Simulation summary

r2SCAN+rVV10 gives C₁₂H₂₆Br₂CaN₆O₈ [P1̄, no. 2] a CBM effective mass of 3.40 mₑ.
r2SCAN+U predicts that Ca₃CoMnO₆ [C2/c, no. 15] has a paramagnetic Curie temperature θ_p of -40 K.